Calculated properties

Compound, Space group, System, Method, Remark, Result
α-Al2O3, R-3c, "Mn on Al's site, charge +1, spin 3/2, about C3 symmetry, nucleus: Al with 6 O at 1.84 to 1.99 Å, 2.82 Å from the atom with the most spin, mean of 3 alike", HSE, -, quadrupole coupling constant C_Q(²⁷Al) -2.08 MHz; electric field gradient asymmetry parameter 0.80; N↑ − N↓ in the atom's Voronoi cell 0.002 electrons; s-orbital spin population in the atom's PAW sphere 0.001 electrons; site-projected net spin of p character (PAW sphere) 0.001 electrons
amorphous In-Ga-Zn oxide (In:Ga:Zn = 5:1:6), -, "O atom (bonded to 1 In, 1 Ga and 2 Zn at 1.89 to 2.27 Å), defect-free, quenched sample 6", r²SCAN, such values missed their lab check; a learned potential made the glass, C_Q(¹⁷O) -2.70 MHz; quadrupolar asymmetry parameter η_Q 0.64
SiC, P63mc, "wurtzite structure, in tension along [10-10], other stresses relaxed", r²SCAN, -, length of the most stretched Si–C bond at 0% tensile strain 1.882 Å; length of the most stretched Si–C bond at 1% tensile strain 1.893 Å; length of the most stretched Si–C bond at 2.5% tensile strain 1.911 Å; length of the most stretched Si–C bond at 5% tensile strain 1.943 Å; length of the most stretched Si–C bond at 7.5% tensile strain 1.979 Å; length of the most stretched Si–C bond at 10% tensile strain 2.022 Å
intermediate in the aqueous cleavage of the Si-O bond of Si(OSiH3)(OH)2-OH (a cluster model of SiO2) by OH⁻, -, "3 further explicit waters, etchant at 1 mol/L, associative path; at this point: adduct", ωB97M-V/SMD//B3LYP-D4, -, Si-O Wiberg bond order (bond to the leaving group) 0.69; IAO charge on the central Si atom 1.86 e; IAO-derived partial atomic charge on the O being displaced -0.93 e
monoclinic zirconia, -, "substitutional Cl impurity at the O site complexed with a substitutional Nb impurity at the Zr site (Cl_O–Nb_Zr), charge +1, spin 1/2, on the O site with 3 Zr at a mean 2.09 Å, about C1 symmetry, nucleus: Nb with 6 O at 2.03 to 2.20 Å and 1 Cl at 2.37 Å, part of the defect and with the most spin", PBEsol on HSE06 geometries, -, N↑ − N↓ in the atom's Voronoi cell 0.629 electrons
Ti at a Ni site of the [001] Σ5 (310) symmetric tilt grain boundary in C1 (CaF2-type) NiSi2, -, one impurity atom per 0.92 nm², GGA-PBEsol, not checked against measurements; may depend strongly on the coverage; the fracture surfaces are metastable; the cut leaves faces that lie above the crystal's plain ones, "change in ideal work of separation per segregant atom, Rice-Wang thermodynamic model, segregant remaining at its as-fractured site (negative if embrittling) 0.34 eV"
amorphous In-Ga mixed oxide with a molar In-to-Ga ratio of 2:1, -, "In atom (neighbours O at 2.11, 2.12, 2.14 and 2.36 Å; H at 1.78 Å; nearest metal Ga at 3.04 Å; 1.78 Å from the defect) at interstitial H (charge -1; as H on metal; nearest metals In at 1.8 Å, In at 2.0 Å, Ga at 2.4 Å, Ga at 3.3 Å and Ga at 3.6 Å)", r²SCAN, "not checked against measurements; a learned potential made the glass; usually not the lowest form at this charge; without the cell's charged background, about 0.2 eV higher per unit of positive charge; with the core hole its sign may differ", "In 1s binding energy shift without final-state effects, relative to the In average in the defect-free film 0.18 eV; ΔE_B(In 1s, initial state) with respect to the same site in the defect-free cell -0.34 eV"
the gas-phase protolysis WH2Cp2 + PH3 → WH(PH2)Cp2 + H2, -, -, ωB97M-V on a saddle from the learned potential OrbMol-v2, not checked against measurements; DFT didn't confirm this saddle, ΔE_el(separated reactants → TS) for step 1 of 2 on the singlet potential energy surface 371.9 kJ mol⁻¹; ΔE_el(separated reactants → TS) for step 2 of 2 on the singlet potential energy surface 431.0 kJ mol⁻¹
beta-gallium oxide, "C2/m, #12", "substitutional Br impurity at the O site (Br_O), charge +2, spin 1/2, on the O site with 3 Ga at a mean 1.91 Å, about C1 symmetry, nucleus: Ga with 5 O at 1.90 to 2.05 Å and 1 Br at 2.64 Å, 4.91 Å from the atom with the most spin", HSE, this charge is never the stable one, C_Q(⁶⁹Ga) 16.9 MHz; electric field gradient asymmetry parameter 0.62; N↑ − N↓ in the atom's Voronoi cell 0.013 electrons; s-orbital spin population in the atom's PAW sphere -0.001 electrons; site-projected net spin of p character (PAW sphere) 0.002 electrons; N_d↑ − N_d↓ in the atom's PAW sphere 0.005 electrons
IrF6 + PH3 → Ir(PH2)F5 + HF (gas-phase protonolysis), -, -, ωB97X-D3(BJ), -, length of the newly formed H–F bond in the second product 0.93 Å; MBO(H–F) for the new bond in the second product 0.97
H-covered 4H-SiC(11-20), -, "reaction Cl(g) + H* → HCl(g) (abstraction by a radical) at a surface Si atom, surface cell area 1.07 nm²", r²SCAN+rVV10, this method missed its lab check on barriers; a barrierless path may exist; a lower path may exist; other bonds change too, "E_a from the start of the path 0.44 eV; transition-state energy relative to the separated reactants -0.58 eV; ΔE‡_rev (adsorbed products) 0.54 eV; E_a,overall incl. desorption (largest energy increase from any state to a later one) 0.44 eV"
"CH3CH2I* → C2H5* + I* on Mo(110), 1.1 C6H5CH3 per nm² precoverage", -, 1.75 nm² surface supercell, r²SCAN+rVV10//rev-vdW-DF2, the same calculation in rev-vdW-DF2 missed its lab check on clean surfaces' barriers; any barrier to entering the layer is left out; further bonds break past the saddle, apparent activation energy relative to the gas-phase reactant -1.30 eV
"amorphous Si2N2O slab with 1.7 NH2/nm², 3.4 OH/nm² and 3.4 NH/nm² on its surface", -, "surface N atom (bonded to 2 H and Si, and to Hf of the adsorbate; donating an H bond to O; 0.5 Å below the adsorbate-free surface's top heavy atom; one of 2 alike) beside intact adsorbed HfF4, coverage = 0.85/nm2", HSE06 ΔSCF on r²SCAN+rVV10 geometries, "its lab check passed, but had no case like this; one small patch, and a learned potential made the glass; the surface is metastable, as it has a lower form", "N 1s binding energy (referenced to the vacuum level of the adsorbate-free surface, calibrated to one measured line) 404.25 eV; XPS chemical shift of N 1s from the substrate component 1.98 eV"
gallium nitride (GaN), -, "substitutional Cd impurity at the Ga site complexed with a substitutional Ge impurity at the Ga site (Cd_Ga–Ge_Ga), charge +1, spin 1/2, about C1 symmetry, nucleus: Cd with 4 N at 2.13 to 2.27 Å, part of the defect, 2.27 Å from the atom with the most spin", HSE, the isotropic part lacks core polarization, smallest-magnitude principal value of the ¹¹¹Cd hyperfine tensor 352 MHz; intermediate-magnitude principal value of the ¹¹¹Cd hyperfine tensor 492 MHz; cadmium-111 principal hyperfine constant largest in magnitude 502 MHz
"AlN(0001), with OH on three in four of the top Al atoms and H2O on the rest", -, "C atom (in C2H3O2; bonded to 2 O and C) of reacted acetic acid (split into C2H3O2 (on Al) and H (on O)), coverage 1.00 per nm²", PBEsol ΔSCF on r²SCAN+rVV10 geometries, "its lab check passed, but had no case like this; the slab has an unscreened polarization field; the surface is metastable, as it has a lower form; the slab's own field lowers the top's lines by roughly 0.55 eV against the substrate's; other products may be lower; less sure, as electrons probably drifted into a level that the hole pulls down", "C 1s binding energy (referenced to the vacuum level of the adsorbate-free surface, calibrated to one measured line) 293.79 eV"
4H-SiC (space group P6₃mc) in which O replaces 6.25% of the C atoms (3.0×10²¹ cm⁻³), -, "dopants neutral and periodically repeated, site with 4 Si nearest neighbours (hexagonal), cell held at the undoped r2SCAN lattice, Wyckoff site symmetry m, SOC off", HSE06 on r²SCAN geometries, "not checked against measurements; the structure may be peculiar to so small a cell; another form is close in energy, and other methods may prefer it; the conduction band edge is ill-defined", "energy shift on doping of the lowest component of the split conduction band minimum -2.980 eV; lowest-sublevel spectral weight of the split conduction band minimum (CBM) 9 %; doping-induced energy shift of the second level from the bottom of the split CB edge manifold -0.217 eV; spectral weight (split conduction band edge, 2nd-lowest level) 19 %; doping-induced shift of the third-lowest CBM sublevel 0.112 eV; SW of the third-lowest conduction-band-edge sublevel 43 %"
2H-MoS2 (P63/mmc) with Fe on 4.17% of the Mo sites (7.7×10²⁰ cm⁻³), -, "bulk layered crystal, periodic array of neutral dopants, at the undoped r2SCAN+rVV10 lattice, site symmetry mm2, no spin-orbit coupling", LAK on r²SCAN+rVV10 geometries, "not checked against measurements; another form is close in energy, and other methods may prefer it", theoretical mean energy of the minority-spin Fe d level in the gap (above the valence band edge) 0.980 eV; theoretical bottom of the minority-spin Fe d level in the gap (above the valence band edge) 0.55 eV; theoretical top of the minority-spin Fe d level in the gap (above the valence band edge) 1.14 eV; filling of the minority-spin Fe d level in the gap 0.0 %; share on Fe of the minority-spin Fe d level in the gap 45 %
reaction Ru(C2H5)F4* + H* → RuF4* + C2H6* on the Al/Ru-terminated RuAl(110) surface, -, -, rev-vdW-DF2, "this method missed its lab check; only an estimate, as no saddle converged", barrier height from the separately adsorbed reactants 2.01 eV
a-InGaZnO (In:Ga:Zn = 3:1:2), -, "O atom (of a hydroxyl; neighbours Zn at 2.00 Å (which has 4 O), In at 2.21 Å (5 O), In at 2.27 Å (6 O); H at 0.971 Å; 0.97 Å from the defect) at interstitial H (charge +1; as a hydroxyl; nearest metals Zn at 2.2 Å, Ga at 2.5 Å, In at 2.6 Å, In at 2.9 Å and In at 2.9 Å), 1 eV broadening, energies calibrated against the measured ZnO peak", r²SCAN with half a core hole, such values missed their lab check; a learned potential made the glass, oxygen K-edge photoabsorption onset (defined by σ reaching 0.25 Mb) 533.91 eV; centroid energy of the O K-edge absorption spectrum between 528 and 548 eV 539.94 eV; O K-edge XANES peak energy (peak 1 of 2) 538.2 eV; photon energy of O K-edge absorption peak 2 of 2 540.1 eV
a-InGaZnO (In:Ga:Zn = 3:2:1), -, "O atom (bonded to 2 In and 1 Ga; 3.94 Å from the defect) at an O vacancy holding two H (charge 0; as two H on metals; the missing O was bonded to 3 In and 1 Ga; nearest metals In at 2.1 Å, Ga at 2.2 Å, In at 2.4 Å, In at 2.4 Å and Ga at 3.7 Å)", LAK on r²SCAN geometries, such values missed their lab check; a learned potential made the glass, C_Q(¹⁷O) 4.03 MHz
IrAl, Pm-3m, "Br trapped at a vacancy of Ir, Br next to 8 Al and 5 Ir, including the vacancy's formation, Br taken from HBr with release of H2, removed Ir referred to the pure element", PBEsol on rescaled r²SCAN geometries, "not checked against measurements; the real crystal is probably full of vacancies, unlike this ideal one", solution energy without ZPE correction 5.90 eV; energy of dissolution (r2SCAN ZPVE included) 5.89 eV
silicon (Si), -, "Se at a substitutional site complexed with an interstitial Cl atom (Se_Si–Cl_i), charge 0, spin 1/2, about Cs symmetry, nucleus: Si with 4 Si at 2.35 to 2.37 Å, 5.82 Å from the atom with the most spin, mean of 2 alike", HSE, probably depends on the cell's size; sensitive to the k-mesh; the isotropic part lacks core polarization, weakest principal silicon-29 hyperfine coupling -20.2 MHz; median-magnitude eigenvalue of A(²⁹Si) -20.4 MHz; ²⁹Si principal hyperfine coupling constant of largest magnitude -21.4 MHz
antipolar orthorhombic (Pbca) ZrO2 with La on 6.25% of the cation sites and compensating vacancies on 1.56% of the O sites, -, "clamped to the polar phase's (001) plane at -2% biaxial strain, in its own lowest orientation, one quasi-random Zr30La2O63 cell", r²SCAN+rVV10, not checked against measurements, energy above the polar Pca2_1 film -34.0 meV per formula unit
cubic ordered In0.25Al0.75P, "P-43m, #215", "substitutional Bi impurity at the In site (Bi_In), atomically ordered alloy", DD-RSH-CAM, -, "nearest-neighbour Bi–P distance, charge state +2 2.58 Å; Bi off-site displacement, q = +2 0.00 Å; nearest-neighbour Bi–P distance, charge state +1 2.65 Å; Bi off-site displacement, q = +1 0.01 Å; nearest-neighbour Bi–P distance, charge state 0 2.70 Å; Bi off-site displacement, q = 0 0.01 Å"
SiO2(101) (α-cristobalite) with a surface Cl density of 4.9 nm⁻², -, "one impact of a neutral 25 eV Ar atom, normal incidence, aimed 0.1 Å from the highest Si atom, on a line passing 0.79 Å from an Cl 1.9 Å above the top and 0.10 Å from an Si at the top, slab at 0 K", r²SCAN molecular dynamics, "not checked against measurements; one trajectory, not a mean", "number of unrestored bonds in the slab between the remaining atoms, after relaxing 1; newly formed bond count in the slab among the atoms that remain, after relaxation 2"
amorphous Ga-Zn oxide (Ga:Zn = 1:1), -, "Ga atom (neighbours O at 1.86, 1.90 and 1.91 Å; H at 1.56 Å; nearest metal Ga at 2.93 Å; 1.56 Å from the defect) at an O vacancy holding one H (charge -1; as H on metal; the missing O was bonded to 1 Ga and 3 Zn; nearest metals Ga at 1.8 Å, Zn at 2.6 Å, Zn at 2.6 Å, Zn at 2.7 Å and Ga at 2.8 Å)", r²SCAN ΔSCF, "not checked against measurements; a learned potential made the glass; metals trap two of the electrons; includes a lasting rearrangement of the glass; without the cell's charged background, about 0.2 eV higher per unit of positive charge", Ga 2p XPS binding energy shift vs. the mean over Ga atoms in the defect-free film 0.54 eV
SiH3Cl adsorbate on Ni/Si-terminated NiSi(111) with a preadsorbed dmap density of 1.9 nm⁻², -, "1.54 nm² cell, dmap: 1-dimethylamino-2-propoxide", r²SCAN+rVV10//rev-vdW-DF2, the same calculation in rev-vdW-DF2 missed its lab check on clean surfaces; the layer has a lower arrangement that the search missed; the clean surface's cell may differ in width; it binds differently on the clean surface, ΔΔE_ads vs. clean surface (positive = weaker binding) -0.48 eV
clean TiN(100), -, "one impact of a neutral 5 eV O atom, perpendicular impact aimed 0.1 Å from the highest Ti atom, trajectory 0.10 Å from an Ti 0.2 Å deep and 0.10 Å from an N 2.2 Å deep, slab temperature 0 K, depth increasing into the slab from zero at the host's highest atom, negative above it", r²SCAN molecular dynamics, "one trajectory, not a mean", depth of the incident particle at 1.1 fs -3.01 Å; depth of the incident particle at 8.7 fs -2.38 Å; depth of the incident particle at 15.4 fs -1.74 Å; depth of the incident particle at 22.5 fs -1.18 Å; depth of the incident particle at 25.3 fs -1.30 Å; depth of the incident particle at 33.6 fs -1.96 Å
SiH3Cl on PF3-precovered (4.0 nm⁻²) Si-terminated tetragonal MoSi2(112), -, 1.24 nm² surface supercell, rev-vdW-DF2, an adsorbed state may be short-lived; the layer has a lower arrangement that the search missed; the search may have missed a lower arrangement of the layer, net atoms-in-molecules (AIM) charge of the adsorbate -0.04 e; work-function difference between the surface with and without the adsorbate 0.24 eV; maximum harmonic vibrational wavenumber of the adsorbate 2199 cm^-1
gas-phase dissociative ionization e⁻ + SeMePh → SeMe + Ph⁺ + 2 e⁻, -, -, CCSD(T)//ωB97X-D3(BJ), not checked against measurements, 0 K thermochemical threshold energy 11.41 eV
gas-phase dissociative ionization e⁻ + TiCp(NMe2) → TiCp + NMe2⁺ (rearranged) + 2 e⁻, -, -, B2GP-PLYP-D3(BJ)//ωB97X-D3(BJ), not checked against measurements; a ground state's spin is unsure, 0 K thermochemical threshold energy 9.43 eV
Ge on Nb's site in amorphous Ni60Nb40, -, mean over sites, r²SCAN, a learned potential made the glass, Ge Bader charge -0.41 e; V_B(Ge) 16.9 Å^3; Ge magnetic moment 0 Bohr magnetons; minimum interatomic distance to Ge 2.50 Å